DFT results

HSE06 on r2SCAN+rVV10 geometries run on Sr-doped antipolar orthorhombic Pbca ZrO2 with 3.12% Sr on the cation sites and 1.56% charge-compensating O vacancies on the O sites, film constrained in plane to the (111) net of the polar phase, biaxially strained by -2%, own lowest-energy orientation, alloy modeled by one Zr31SrO63 SQS (remark: not checked against measurements) finished: highest occupied level relative to that of the polar Pca2_1 film, aligned at the anions = -0.12 eV, E_CBM − E_CBM(polar Pca21 film), aligned at the anions = 0.20 eV
DD-PBE0 run on nitrogen-on-oxygen substitutional defect in amorphous indium-gallium-zinc oxide (In:Ga:Zn molar ratio of 1:4:1), at an O site with original Ga–O bond lengths of 1.85, 1.91 and 2.01 Å (remark: a learned potential made the glass; not checked against measurements, and a related check on crystals missed; a single hole may be bound too weakly; one site in one model) finished: transition level ε(0/1+) measured down from the CBM = 0.79 eV, transition level ε(1−/0) measured down from the CBM = 1.38 eV, transition level ε(0/1+) measured from the VBM = 3.04 eV, transition level ε(1−/0) measured from the VBM = 2.46 eV
rev-vdW-DF2//r2SCAN+rVV10 run on stepped (000-1) surface of 4H-SiC (bilayer step height), all other surface sites capped by H, reaction AlCl3(g) → AlCl2* + Cl* (dissociative adsorption; AlCl2 goes to the Si atom and Cl to the C atom) at an atom of a step's edge and a top atom bonded to it (bare Si and bare C), surface cell area 2.62 nm² (remark: not checked against measurements) finished: binding energy before reaction (negative if bound) = -3.12 eV, ΔE_rxn from the separated reactants to the product = -1.06 eV
DFT-r2SCAN run on Mg-doped antipolar orthorhombic Pbca Hf0.5Zr0.5O2 with 3.12% Mg on the cation sites and 1.56% charge-compensating O vacancies on the O sites, film constrained in plane to the (111) net of the polar phase, biaxially strained by +1%, own lowest-energy orientation, alloy modeled by one Zr16Hf15MgO63 SQS (remark: not checked against measurements) finished: shortest edge length of the pseudo-cubic unit cell = 5.059 Å, intermediate-length cell edge in the pseudocubic setting = 5.107 Å, longest cell edge in the pseudocubic setting = 5.279 Å
DFT-PBEsol run on α-cristobalite SiO2(101) surface with 4.9 single silanol groups per nm², band of the Hf-H stretch of HfH bonded to five C, N and O (one mode per cell) at the reacting site after the step O-Hf(C5H5)(NMe2)2* → O-HfH(C5H5)(NMe2)* + MeN=CH2 (earlier: HfCp(NMe2)3 binds at O-H and loses NMe2 as HNMe2), 1.6 nm² supercell (remark: not checked against measurements; the product may have lower forms) finished: surface-normal component of the infrared intensity per cell = 120 km/mol
HSE06 ΔSCF on r2SCAN+rVV10 geometries run on bare Si(100), with buckled dimers (p(2×2)), Cl atom (in CH3Cl2Si; bonded to Si; one of 2 alike) of reacted SiMeCl3 (split into CH3Cl2Si (on Si) and Cl (on Si)), coverage 0.85 per nm² (remark: not checked against measurements; other products may be lower) finished: core-level Cl 2p3/2 binding-energy shift (relative to Cl bonded to Si in gaseous SiMeCl3) = -1.60 eV
RPBE ΔSCF on r2SCAN+rVV10 geometries run on Mo(110)-(2×1) with 0.5 ML of O in threefold hollow sites, C atom (bonded to 3 H and C) of intact adsorbed RuCpEt(CO)2, at a coverage of 0.89/nm² (remark: not checked against measurements) finished: core-level C 1s binding-energy shift (relative to C bonded to 3 H and C in gaseous RuCpEt(CO)2, after adding the adsorbate-free surface's work function) = -0.81 eV
r2SCAN+rVV10 run on Cl/Co(0001) (single adatom) (remark: this method missed its lab check on barriers) finished: lowest hopping diffusion barrier = 0.212 eV
rev-vdW-DF2 run on AlMe2Cl adsorbed on bare WC(0001), ending in W, coverage 1.14 per nm², intact (remark: at best metastable, as a reacted form is lower in r2SCAN+rVV10) finished: shortest interfacial Al-W bond, adsorbate Al to substrate W = 2.72 Å
DFT-r2SCAN run on W substituting for Sc at the Σ5 (310)[001] symmetric tilt grain boundary in L12 Al3Sc, substituting for Sc 3.7 Å from the boundary plane, one solute atom per 1.06 nm² (remark: not checked against measurements) finished: segregation energy relative to a substitutional site in bulk Al3Sc (negative = favorable segregation) = -0.78 eV
HSE06 on r2SCAN geometries run on amorphous ternary oxide containing indium and gallium in a mole ratio of 1 to 2, O atom (bonded to 1 In and 3 Ga; to 1 In and 2 Ga without the defect; 2.92 Å from the defect) at an O vacancy holding one H (charge +1; as H on metal; the missing O was bonded to 2 In and 2 Ga; nearest metals Ga at 1.8 Å, Ga at 2.2 Å, In at 2.3 Å, In at 2.7 Å and Ga at 3.5 Å) (remark: such values missed their lab check; a learned potential made the glass; includes a lasting rearrangement of the glass; the sign means little, as η is near 1) finished: oxygen-17 quadrupolar coupling C_Q = -3.34 MHz
r2SCAN ΔSCF on r2SCAN+rVV10 geometries run on pristine am-InGaZnO4 surface, O atom (in C5HF6O2; bonded to C, and to In of the surface) of reacted hexafluoroacetylacetone (enol) (split into C5HF6O2 (on In and Zn) and H (on O)), at a coverage of 0.86/nm² (remark: not checked against measurements; one small patch, and a learned potential made the glass; other products may be lower) finished: core-level O 1s binding-energy shift (relative to O bonded to C in gaseous Hhfac) = -0.69 eV, initial-state part of the O 1s shift (relative to O bonded to C in gaseous Hhfac) = 0.79 eV, final-state (screening) part of the O 1s shift (relative to O bonded to C in gaseous Hhfac) = -1.48 eV